optB88-vdW run on orthorhombic W3Rh5 (space group Amm2) finished: density of states within about 0.2 eV of the Fermi level = 0.801 states/eV per atom
PBEsol run on pyrochlore lutetium titanate, under biaxial strain of +1% in the (001) plane, other dimensions fixed (remark: without LO-TO splitting) finished: top optical phonon = 771 cm⁻¹
SOGGA run on orthorhombic VRuPtAu (space group Pmmm) finished: energy of formation = -0.11 eV per atom
WC run on B1 lead sulfide, under biaxial strain of +2% in the (111) plane, other dimensions fixed finished: lowest optical phonon at the zone centre (negative if imaginary) = 53.60 cm⁻¹